crystal  case  method  remark  anion switching displacement relative to the cations (mean) [Å]  path-averaged Z* per anion [e]
Ca,Ta-codoped polar orthorhombic ZrO$_{2}$ (Pca2₁) with 3.12% Ca and 6.25% Ta on the cation sites  stress-free, one quasi-random Zr29Ta2CaO64 cell, uniform polarization reversal with oxygen crossing the cation planes, through Pbcm  r2SCAN+rVV10  -  0.695  -2.02
polar orthorhombic (Pca21) HfO2  (101) film at +2% biaxial strain, uniform polarization reversal with oxygen crossing the cation planes, through Pbcm  r2SCAN+rVV10  -  0.729  -2.06
ferroelectric orthorhombic (Pca2_1) HfO$_{2}$ with 3.12% uncompensated oxygen vacancies (per O site)  (001) film at 0% biaxial strain, Hf32O62 cell, uniform polarization reversal with oxygen crossing the cation planes, through Pbcm  r2SCAN+rVV10  -  0.693  -2.05
wurtzite-type GaN with indium substituted on 33.3% of the cation sites  (0001) film at 0% biaxial strain, one quasi-random Ga32In16N48 cell, uniform polarization reversal through the layered hexagonal structure  r2SCAN+rVV10  -  1.310  -2.97
polar orthorhombic (Pca21) ZrO2 with Ge on 6.25% of the cation sites  (001) film at -3% biaxial strain, one quasi-random Zr30Ge2O64 cell, uniform polarization reversal with the polar and spacer layers swapping roles  r2SCAN+rVV10  -  0.547  -2.04
polar orthorhombic (Pca21) HfO2 with V on 12.5% of the cation sites and N on 6.25% of the anion sites  stress-free, one quasi-random Hf28V4O60N4 cell, uniform polarization reversal through the tetragonal structure  r2SCAN+rVV10  the tetragonal structure is distorted  0.430  -1.89
polar orthorhombic (Pca21) ZrO$_{2}$ with Yb on 6.25% of the cation sites and compensating vacancies on 1.56% of the O sites  stress-free, one quasi-random Zr30Yb2O63 cell, uniform polarization reversal through the tetragonal structure  r2SCAN+rVV10  -  0.534  -1.97
wurtzite Al0.75Sc0.25N with La on 8.33% of the cation sites  (0001) film at -1% biaxial strain, one quasi-random Al32Sc12La4N48 cell, uniform polarization reversal through the layered hexagonal structure  r2SCAN+rVV10  -  1.163  -2.95
ferroelectric orthorhombic phase of HfO$_{2}$ with 75% Zr on cation sites, the dopants filling neighbouring cation layers perpendicular to [010] one after another  stress-free, Zr24Hf8O64 cell, uniform polarization reversal with the polar and spacer layers swapping roles  r2SCAN+rVV10  -  0.576  -1.96
polar orthorhombic (Pca21) ZrO2 with In on 12.5% of the cation sites and Ta on 12.5% of the cation sites  stress-free, one quasi-random Zr24In4Ta4O64 cell, uniform polarization reversal with the polar and spacer layers swapping roles  r2SCAN+rVV10  -  0.571  -1.96
Hf$_{0.5}$Zr$_{0.5}$O$_{2}$ in the polar orthorhombic Pca2_1 structure with La replacing 3.12% and Al replacing 3.12% of the cations, charge-balanced by vacancies on 1.56% of the O sites  stress-free, one quasi-random Hf15Zr15LaAlO63 cell, uniform polarization reversal with the polar and spacer layers swapping roles  r2SCAN+rVV10  -  0.514  -1.96
polar orthorhombic (Pca21) HfO2 with Ba on 3.12% of the cation sites and compensating vacancies on 1.56% of the O sites  (111) film at +1% biaxial strain, one quasi-random Hf31BaO63 cell, uniform polarization reversal with the polar and spacer layers swapping roles  r2SCAN+rVV10  -  0.527  -1.94
polar orthorhombic (Pca21) Hf0.5Zr0.5O2 with Gd on 6.25% of the cation sites and compensating vacancies on 1.56% of the O sites  (111) film at +1% biaxial strain, one quasi-random Hf15Zr15Gd2O63 cell, uniform polarization reversal through the tetragonal structure  r2SCAN+rVV10  the tetragonal structure is distorted  0.518  -1.95
polar orthorhombic (Pca21) Hf$_{0.5}$Zr$_{0.5}$O$_{2}$ with Sc on 6.25% of the cation sites and compensating vacancies on 1.56% of the O sites  (111) film at +1% biaxial strain, one quasi-random Hf15Zr15Sc2O63 cell, uniform polarization reversal through the tetragonal structure  r2SCAN+rVV10  -  0.525  -1.96
wurtzite Ga0.75Sc0.25N with La on 4.17% of the cation sites  stress-free, one quasi-random Ga34Sc12La2N48 cell, uniform polarization reversal through the layered hexagonal structure  r2SCAN+rVV10  -  1.206  -3.00
polar o-Hf$_{0.5}$Zr$_{0.5}$O$_{2}$ with 18.8% of the cations replaced by Sn  stress-free, one quasi-random Hf13Zr13Sn6O64 cell, uniform polarization reversal with the polar and spacer layers swapping roles  r2SCAN+rVV10  -  0.492  -1.91
wurtzite AlN with La on 8.33% of the cation sites  (0001) film at +3% biaxial strain, one quasi-random Al44La4N48 cell, uniform polarization reversal through the layered hexagonal structure  r2SCAN+rVV10  -  1.073  -3.04
polar orthorhombic (Pca21) HfO2 with Gd on 3.12% of the cation sites and Nb on 3.12% of the cation sites  stress-free, one quasi-random Hf30GdNbO64 cell, uniform polarization reversal through the tetragonal structure  r2SCAN+rVV10  -  0.574  -1.95
polar orthorhombic (Pca21) ZrO2 with Si on 3.12% of the cation sites and uncompensated vacancies on 3.12% of the O sites  stress-free, one quasi-random Zr31SiO62 cell, uniform polarization reversal with oxygen crossing the cation planes, through Pbcm  r2SCAN+rVV10  -  0.737  -2.07
HfO$_{2}$ in the polar orthorhombic Pca2_1 structure with W replacing 6.25% of the cations and 3.12% of the cation sites left empty for charge compensation  stress-free, one quasi-random Hf29W2O64 cell, uniform polarization reversal with oxygen crossing the cation planes, through Pbcm  r2SCAN+rVV10  -  0.682  -2.06
polar orthorhombic (Pca21) Hf0.5Zr0.5O2 with Y on 6.25% of the cation sites and compensating vacancies on 1.56% of the O sites  stress-free, one quasi-random Hf15Zr15Y2O63 cell, uniform polarization reversal with oxygen crossing the cation planes, through Pbcm  r2SCAN+rVV10  -  0.706  -2.02
wurtzite-type GaN with lanthanum substituted on 8.33% of the cation sites  (0001) film at +3% biaxial strain, one quasi-random Ga44La4N48 cell, uniform polarization reversal through the layered hexagonal structure  r2SCAN+rVV10  -  1.167  -3.08
ZrO$_{2}$ in the polar orthorhombic Pca2_1 structure with La replacing 6.25% and Ce replacing 3.12% of the cations, charge-balanced by vacancies on 1.56% of the O sites  stress-free, one quasi-random Zr29La2CeO63 cell, uniform polarization reversal with the polar and spacer layers swapping roles  r2SCAN+rVV10  -  0.494  -1.97
o-Hf$_{0.25}$Zr$_{0.75}$O$_{2}$ (Pca2₁, polar)  stress-free, one quasi-random Zr24Hf8O64 cell, uniform polarization reversal with oxygen crossing the cation planes, through Pbcm  r2SCAN+rVV10  -  0.693  -2.03